First-principles data

[transition-state theory on ωB97M-V//r²SCAN+rVV10] amorphous SiO2 surface with an OH density of 4.1 nm⁻², tricarbonyl(1,3-cyclohexadiene)ruthenium adsorbed on a full inhibitor layer of acetic acid (bound by AcOH + OH* → C2H3O2* + H2O; 3.4 per nm²), less one molecule per cell,, 1.45 nm² of surface per supercell (remark: not checked against measurements; one patch of a glass that a learned potential made; the slab has a lower form; with estimated vibrations): k_B T² d ln k_des/dT for molecular desorption at 250 °C = 0.64 eV, log10[k_des,mol (s⁻¹)] at 150 °C = 10.4, log10[k_des,mol (s⁻¹)] at 250 °C = 11.9, log10[k_des,mol (s⁻¹)] at 350 °C = 12.8
[transition-state theory on r²SCAN+rVV10] Cu2O(100) slab with 5.6 bridge-bonded OH per nm² (native Cu oxide model), (benzene)(1,3-cyclohexadiene)ruthenium adsorbed, 1.43 nm² of surface per supercell (remark: not checked against measurements): k_B T² d ln k_des/dT for molecular desorption at 250 °C = 0.89 eV, log10 of the desorption prefactor of the molecularly adsorbed species in s⁻¹ at 250 °C = 17.5, log10[k_des,mol (s⁻¹)] at 150 °C = 6.9, log10[k_des,mol (s⁻¹)] at 250 °C = 9.0, log10[k_des,mol (s⁻¹)] at 350 °C = 10.3, log10[k_des,mol (s⁻¹)] at 450 °C = 11.3
[r²SCAN-D4//ωB97X-D3(BJ)] Cl atom loss from gaseous MoCl(CO)3 to form Mo(CO)3 (remark: not checked against measurements): bond dissociation energy (BDE) at 0 K = 3.66 eV
[transition-state theory on r²SCAN+rVV10] W (110), bare, acetic acid adsorbed, lateral cell area 1.13 nm², under 10 Pa of gas (remark: the adsorbed molecule has a nearly broken bond): log10 of the fractional coverage of physisorbed or chemisorbed intact molecules in equilibrium with the gas at 250 °C, not counting reactions = 0.0
[PBE0-D3(BJ)] gas-phase reaction Ir(MeCp)(chd) → Ir(MeCp) + chd, chd: 1,3-cyclohexadiene (remark: not checked against measurements): ΔH_rxn at 298 K = 466.5 kJ/mol, Δ_rS(298 K, 1 bar) = 220 J/(mol K)
[one-shot HSE06 on r²SCAN+rVV10 orbitals and geometries] a free-standing (011) film of 8 cation layers cut from monoclinic (P21/c) HfO2, at -3% biaxial strain, bare (remark: this method missed its lab check; the k-mesh can miss a band edge): depth of the bulk valence band maximum below the average of the two surface vacuum levels = 8.38 eV
[RPBE//rev-vdW-DF2] SiCl3OH* → SiCl3* + OH* on Si-terminated tetragonal MoSi2(112): E_a,app (from the gas-phase reactant) = 1.18 eV
[r²SCAN+rVV10] bare α-MoO3(010), ligand transfer O* + BBr3 → O-BBr2* + Br*, which hands Br to a top Mo atom (originally bonded to 6 O), 1.29 nm² cell (remark: not checked against measurements; a higher saddle may lie on the way; the saddle covers only a later part of the step; the slab may be too thin): transition state energy with respect to the separated reactants = 0.08 eV
[HISS] interstitial oxygen near the interface between amorphous Al2O3 and the underlying amorphous InGaZn4O7, 7.0 Å into the amorphous InGaZn4O7 from interface 2, bonded to 1 In + 3 Zn at charge +2, bonded to 1 Ga + 2 In + 1 Zn at charge -2 (remark: one site in one model; the defect moves or rebonds away from this site; the same calculation in HSE06 missed its lab check): E(+2/+1) − E_V, with E_V of amorphous InGaZn4O7 = 1.25 eV, E(+1/0) − E_V, with E_V of amorphous InGaZn4O7 = 1.35 eV
[r²SCAN-D4//rev-vdW-DF2] sublimation 1/2 In2(C7H17N2O)2(Me)4(s) → InC9H23N2O(g) (C7H17N2O has SMILES CN(C)CC([O-])CN(C)C), molecular crystal, space group P-1, 1 formula unit per primitive cell, an ordered model of a disordered crystal (remark: the same calculation in rev-vdW-DF2 missed its lab check on differences between like compounds): magnitude of the static lattice energy (vibrations neglected) = 156.5 kJ/mol, solid-to-gas enthalpy change at 298 K = 151.9 kJ/mol
[HSE06 ΔSCF on r²SCAN+rVV10 geometries] hydroxylated α-Al2O3(0001), with 15.3 bridging OH per nm², I atom (bonded to Si; accepting 2 H bonds from O; one of 2 alike) of intact adsorbed SiH2I2, coverage 0.73 per nm² (remark: its lab check passed, but had no case like this): I 3d5/2 binding energy (referenced to the vacuum level of the adsorbate-free surface, calibrated to one measured line) = 623.24 eV
[LAK on r²SCAN geometries] low-density amorphous InGaZnO4 (5.24 g/cm³), O atom (neighbours Ga at 1.81 Å (which has 4 O), Zn at 1.99 Å (3 O), In at 2.11 Å (5 O); 3.18 Å from the defect) at an O vacancy holding one H (charge 0; as H on metal; the missing O was bonded to 1 Ga and 2 Zn; nearest metals Ga at 1.7 Å, Zn at 1.8 Å, Zn at 1.8 Å, In at 3.1 Å and Zn at 3.5 Å) (remark: not checked against measurements; a learned potential made the glass; it may ionize in a larger cell; this form is never the stable one in HSE06): isotropic ¹⁷O hyperfine constant a_iso = -63.2 MHz, smallest-magnitude principal value of the ¹⁷O hyperfine tensor = -54.9 MHz, ¹⁷O hyperfine principal value (intermediate in magnitude) = -55.4 MHz, ¹⁷O hyperfine tensor eigenvalue of greatest magnitude = -79.4 MHz
[harmonic transition-state theory on RPBE//rev-vdW-DF2] dissociation step *CH2CCO → *CH2C + *CO on the (111) facet of Rh: base-10 logarithm of the forward reaction rate constant in s⁻¹ at 200 °C = 11.1, base-10 logarithm of the forward reaction rate constant in s⁻¹ at 300 °C = 11.4, base-10 logarithm of the forward reaction rate constant in s⁻¹ at 400 °C = 11.7, log10 of the reverse rate constant in s⁻¹ at 300 °C, per site at unit coverages = 1.0, log10 of the probability of reaction per surface impingement from the gas at 300 °C = 0.0
[transition-state theory on r²SCAN+rVV10] H-passivated Si(001)-2×1, except at the reaction site, with a single subsurface Ge atom just below that site, reaction SiH2Cl2(g) → SiH2Cl* + Cl* (dissociative adsorption) at the two atoms of one dimer (bare Si and bare Si), slab model with a 2.36 nm² lateral cell (remark: this method missed its lab check on barriers): log rate (base 10, s⁻¹ per free site) with the gas at 1 Torr as the initial state, at 400 °C = 3.0, log rate (base 10, s⁻¹ per free site) with the gas at 1 Torr as the initial state, at 600 °C = 2.7, log rate (base 10, s⁻¹ per free site) with the gas at 1 Torr as the initial state, at 800 °C = 2.5, log rate (base 10, s⁻¹ per free site) with the gas at 1 Torr as the initial state, at 1000 °C = 2.4, log10(k/s⁻¹) from the adsorbed state at 400 °C = 11.3, log10(k/s⁻¹) from the adsorbed state at 600 °C = 11.4
[r²SCAN + Landauer transport] Σ3 (112) symmetric tilt grain boundary about the [1-10] axis in CsCl-type NiAl, with Cl substituting for Ni, solute concentration per unit boundary area: 1.24 nm⁻² (remark: this method missed its lab check on pure metals' clean boundaries): additional specific resistance due to the solute = 0.201 fΩ m², Sharvin-corrected specific resistance = 0.491 fΩ m², average electron reflection coefficient = 33.9 %, G/A (Landauer) = 0.6913 ×10¹⁵ S/m²
[r²SCAN+rVV10] unsupported (110) nanosheet of 3 cation layers taken from the Pbcn polymorph of TiO2 (isostructural with α-PbO2), hkl relative to a 4.5 Å × 5.5 Å × 4.9 Å cell, unpassivated (remark: not checked against measurements): distance between cation planes 1 and 2, counting inward from the surface (average of top and bottom faces) = 3.456 angstrom
[GGA-PBEsol] Li2PdH2 (lithium palladium hydride) (space group I4/mmm), after r2SCAN structural relaxation: ρ₀λ product along a (constant mean free path approximation) = 23.5 ×10⁻¹⁶ Ω m², ρ₀λ product along c (constant mean free path approximation) = 331 ×10⁻¹⁶ Ω m², product of bulk resistivity and electron mean free path ρ_0λ (constant λ, conductivity averaged over directions) = 34.0 ×10⁻¹⁶ Ω m²
[TASK] O vacancy with added S near the amorphous SiO2/amorphous InGaZnO4 interface (model 2), in the amorphous InGaZnO4, 2.3 Å away from interface 1 (remark: one site in one model; shallow levels aren't counted; includes a wider rearrangement of the stack): preferred charge state for a Fermi level at the valence band top of amorphous InGaZnO4 = 2 e, q(E_F = E_CBM), a-InGaZnO4 = 0.00 e
[harmonic transition-state theory on optB88-vdW//rev-vdW-DF2] the reaction N2H4* → 2 NH2* on Ru(0001) precovered with 1.9 (Cp) per nm², 1.59 nm² cell (remark: the same calculation in rev-vdW-DF2 missed its lab check on clean surfaces' barriers): base-10 logarithm of the forward reaction rate constant in s⁻¹ at 200 °C = 10.8, base-10 logarithm of the forward reaction rate constant in s⁻¹ at 300 °C = 11.3, base-10 logarithm of the forward reaction rate constant in s⁻¹ at 400 °C = 11.6, log10 of the reverse rate constant in s⁻¹ at 300 °C, per site at unit coverages = -6.3
[ωB97X-D3(BJ)] gaseous Mo(C4H6)(CO)3⁺, doublet, cation of: (butadiene)tricarbonylmolybdenum: shortest distance from the central molybdenum atom to a ligand carbon atom = 2.007 angstrom, maximum centre-to-ligand Mo–C distance = 2.310 angstrom, C-Mo-C bond angle (min.) = 83 deg, maximum C–Mo–C valence angle = 90 deg, smallest C-Mo-C4H6 angle = 112 degrees, largest C-Mo-C4H6 angle = 134 degrees
[harmonic transition-state theory on RPBE//rev-vdW-DF2] the reaction SiH2Br2* → SiH2Br* + Br* on Mo(110) (remark: it probably has a faster way to split; further bonds break past the saddle): base-10 logarithm of the forward reaction rate constant in s⁻¹ at 200 °C = 11.1, base-10 logarithm of the forward reaction rate constant in s⁻¹ at 300 °C = 11.4, base-10 logarithm of the forward reaction rate constant in s⁻¹ at 400 °C = 11.7, log10 of the reverse rate constant in s⁻¹ at 300 °C, per site at unit coverages = 1.6, log10 of the probability of reaction per surface impingement from the gas at 300 °C = 0.0
[r²SCAN ΔSCF] In2O3 in the amorphous phase, In atom (neighbours O at 2.03, 2.12, 2.26 and 2.27 Å; H at 1.74 Å; nearest metal In at 3.15 Å; 1.74 Å from the defect) at an O vacancy holding two H (charge 0; as two H on metals; the missing O was bonded to 4 In; nearest metals In at 2.1 Å, In at 2.4 Å, In at 2.7 Å, In at 2.8 Å and In at 3.5 Å) (remark: not checked against measurements; a learned potential made the glass; includes a lasting rearrangement of the glass): indium 3d core-level binding energy minus its mean value in the film without defects = 0.35 eV
[r²SCAN+rVV10] 2,2,6,6-tetramethyl-3,5-heptanedione (enol) adsorbed on bare β-Mo2N(001), undissociated, 0.69 molecules/nm² (remark: the surface is metastable, as it has a lower form): shortest C(adsorbate)-Mo(surface) bond length = 2.28 angstrom, shortest O(adsorbate)-Mo(surface) bond length = 2.04 angstrom, maximum adsorption-induced C–O bond length change = 0.170 angstrom, maximum change in C–C bond length upon adsorption = 0.079 angstrom, maximum adsorption-induced O–H bond length change = -0.025 angstrom
[LDA] Y- and F-doped o-ZrO2 (Pca2₁), Y on 6.25% of cation sites and F on 3.12% of anion sites, all stresses relaxed to zero, one SQS model Zr30Y2O62F2, homogeneous (not domain-wall) switching with polar and spacer layers swapped (remark: the same calculation in r2SCAN+rVV10 missed its lab check; real films switch at far lower fields): homogeneous-switching coercive field from the path's steepest slope, forward = 10.0 MV/cm, intrinsic coercive field from the maximum slope of the switching path, backward = 6.2 MV/cm